Within HSE06, a N–N defect pair (N<sub>O</sub>–N<sub>O</sub>) in hexagonal lanthanum(III) oxide (P-3m1, trigonal) (charge +2, spin 1, on the O site with 6 La at a mean 2.73 Å and the O site with 4 La at a mean 2.39 Å, about Cs symmetry, nucleus: La with 6 O at 2.32 to 2.83 Å and 2 N at 2.61 to 2.93 Å, 2.93 Å from the atom with the most spin) (remark: the isotropic part lacks core polarization) is found to have a ¹³⁹La Fermi contact hyperfine coupling of 0.80 MHz and a ¹³⁹La dipolar hyperfine term A<sub>dip</sub> (A∥ = A<sub>iso</sub> + 2A_dip) of 5.10 MHz.